Computed values

1. cubic Rb3Bi (Fm-3m, cubic): DFT (LDA) density of states within about 0.2 eV of the Fermi level 0.031 states/eV per atom
2. EuNi2As2 (I4/mmm, tetragonal): SCAN (remark: doubtful) density of states within about 0.2 eV of the Fermi level 0.865 states/eV per atom, spin polarisation near the Fermi level 48.21 %
3. PbNi3SnS2 (R-3m): RPBE density of states within about 0.2 eV of the Fermi level 0.505 states/eV per atom
4. Bi3ZnN (Pm-3m, cubic): RPBE density of states within about 0.2 eV of the Fermi level 0.531 states/eV per atom